With r2SCAN, we obtain for interstitial B at the Si core of the basal 90° Shockley partial in SiC (P63mc) (4H polytype, Burgers vector 1/3⟨1-100⟩, line along ⟨11-20⟩, glide plane (0001), core structure: glide set, with the single-period reconstruction, one defect per 12.3 Å of line) (remark: this method missed its lab check in Si) a defect–dislocation interaction energy, attraction counted as positive, Fermi energy 0.51 eV above the valence band edge of 2.46 eV and a defect–dislocation interaction energy, attraction counted as positive, Fermi energy 2.07 eV above the valence band edge of 4.53 eV. With r2SCAN, we obtain for Mn on Ga's site at the perfect screw dislocation in GaAs (F-43m) (Burgers vector 1/2⟨110⟩, line along ⟨110⟩, core structure: glide set, reconstructed with a double period, one defect per 16.0 Å of line) (remark: this method missed its lab check in Si) a defect–dislocation interaction energy, attraction counted as positive, Fermi energy 0.14 eV above the valence band edge of 0.65 eV and a defect–dislocation interaction energy, attraction counted as positive, Fermi energy 0.79 eV above the valence band edge of 0.47 eV. With HSE06 on r2SCAN geometries, we obtain for interstitial fluorine atom at a 90° Shockley partial dislocation in Si (Fd3̄m, no. 227) (Burgers vector 1/6⟨112⟩, line along ⟨110⟩, glide plane (111), core structure: glide set, with the single-period reconstruction, one defect per 15.4 Å of line) (remark: the same calculation in r2SCAN missed its lab check; the clean core has a lower form, which was corrected for) an E_b to the dislocation (q = +1, E_b > 0 attractive) of 0.80 eV and an E_b to the dislocation (q = -1, E_b > 0 attractive) of 0.96 eV. Calculations on Si_P substitutional defect at a 30° Shockley partial with P core in InP (F4̄3m, no. 216) (Burgers vector 1/6⟨112⟩, line along ⟨110⟩, glide plane (111), core structure: glide set, with its core atoms paired along the line, one defect per 16.7 Å of line) with r2SCAN (remark: this method missed its lab check in Si; includes the potential of a charged line, which depends on the cell) yield a defect–dislocation interaction energy, attraction counted as positive, Fermi energy 0.49 eV above the valence band edge of 0.71 eV and a defect–dislocation interaction energy, attraction counted as positive, Fermi energy 0.99 eV above the valence band edge of 0.71 eV.